{"formula": "copper ruthenium bromide (Cu₅RuBr₁₂)", "sg": "C2/m", "xc": "r²SCAN+U+rVV10", "electrons per atom (filled shells, Cu 3d)": 9.6, "band centre from the valence band top (filled shells, Cu 3d) [eV]": -3.45, "electrons per atom (filled shells, Ru 4d)": 6.8, "band centre from the valence band top (filled shells, Ru 4d) [eV]": -2.27, "electrons per atom (filled shells, Br 4p)": 5.4, "band centre from the valence band top (filled shells, Br 4p) [eV]": -3.01}
{"formula": "Y2MnAlC", "sg": "P4/mmm", "xc": "r2SCAN meta-GGA", "electrons per atom (filled shells, C 2p)": 3.5, "band centre from the Fermi level (filled shells, C 2p) [eV]": -2.73}
{"formula": "Ti₃V₃Pt₂ intermetallic", "sg": "R32", "xc": "r2SCAN meta-GGA", "electrons per atom (filled shells, Ti 3d)": 3.0, "band centre from the Fermi level (filled shells, Ti 3d) [eV]": -1.70, "electrons per atom (filled shells, V 3d)": 3.9, "band centre from the Fermi level (filled shells, V 3d) [eV]": -1.47, "electrons per atom (filled shells, Pt 5d)": 8.8, "band centre from the Fermi level (filled shells, Pt 5d) [eV]": -4.44}
{"formula": "RbAgSeCl₆", "sg": "P312", "xc": "r²SCAN+rVV10", "electrons per atom (filled shells, Rb 4p)": 6.0, "band centre from the valence band top (filled shells, Rb 4p) [eV]": -9.58, "electrons per atom (filled shells, Ag 4d)": 9.9, "band centre from the valence band top (filled shells, Ag 4d) [eV]": -1.50, "electrons per atom (filled shells, Se 4p)": 2.9, "electrons per atom (filled shells, Cl 3p)": 5.4}
{"formula": "lutetium ruthenium boride (LuRu₄B₄)", "sg": "I4₁/acd", "xc": "r2SCAN meta-GGA", "electrons per atom (filled shells, Lu 5d)": 2.0, "band centre from the Fermi level (filled shells, Lu 5d) [eV]": -3.14, "electrons per atom (filled shells, Lu 4f)": 14, "band centre from the Fermi level (filled shells, Lu 4f) [eV]": -4.42, "electrons per atom (filled shells, Ru 4d)": 7.2, "band centre from the Fermi level (filled shells, Ru 4d) [eV]": -2.89}
{"formula": "Ti₃NbZn₂ intermetallic", "sg": "P4/mmm", "xc": "r2SCAN meta-GGA", "electrons per atom (filled shells, Ti 3d)": 3.0, "band centre from the Fermi level (filled shells, Ti 3d) [eV]": -1.31, "electrons per atom (filled shells, Nb 4d)": 4.5, "band centre from the Fermi level (filled shells, Nb 4d) [eV]": -1.51, "electrons per atom (filled shells, Zn 3d)": 9.9, "band centre from the Fermi level (filled shells, Zn 3d) [eV]": -7.26}
{"formula": "cesium potassium iron chloride (CsKFe₂Cl₈)", "sg": "C2/m", "xc": "r²SCAN+U+rVV10", "electrons per atom (filled shells, Cl 3p)": 5.6, "band centre from the valence band top (filled shells, Cl 3p) [eV]": -1.31}
{"formula": "CaLa₂Pd₄Al₃ intermetallic", "sg": "P4̄m2", "xc": "r2SCAN meta-GGA", "electrons per atom (filled shells, Al 3p)": 2.2, "band centre from the Fermi level (filled shells, Al 3p) [eV]": -2.32}
{"formula": "Cr₄Rh₃Pt intermetallic", "sg": "Pmma", "xc": "r2SCAN meta-GGA", "electrons per atom (filled shells, Cr 3d)": 4.9, "band centre from the Fermi level (filled shells, Cr 3d) [eV]": -2.09, "electrons per atom (filled shells, Rh 4d)": 8.3, "band centre from the Fermi level (filled shells, Rh 4d) [eV]": -2.89, "electrons per atom (filled shells, Pt 5d)": 8.9, "band centre from the Fermi level (filled shells, Pt 5d) [eV]": -4.12}
{"formula": "orthorhombic Co₂Si", "xc": "r2SCAN meta-GGA", "electrons per atom (filled shells, Co 3d)": 8.0, "band centre from the Fermi level (filled shells, Co 3d) [eV]": -2.10, "electrons per atom (filled shells, Si 3p)": 3.0, "band centre from the Fermi level (filled shells, Si 3p) [eV]": -4.82}
{"formula": "bct Fe₃B", "xc": "r2SCAN meta-GGA", "electrons per atom (filled shells, Fe 3d)": 6.7, "band centre from the Fermi level (filled shells, Fe 3d) [eV]": -2.86, "electrons per atom (filled shells, B 2p)": 2.9, "band centre from the Fermi level (filled shells, B 2p) [eV]": -4.41}
{"formula": "Mg₃GaAl intermetallic", "sg": "Immm", "xc": "r2SCAN meta-GGA", "electrons per atom (filled shells, Ga 4s)": 1.4, "band centre from the Fermi level (filled shells, Ga 4s) [eV]": -6.79, "electrons per atom (filled shells, Ga 4p)": 3.4, "band centre from the Fermi level (filled shells, Ga 4p) [eV]": -3.04, "electrons per atom (filled shells, Al 3p)": 3.0, "band centre from the Fermi level (filled shells, Al 3p) [eV]": -3.08}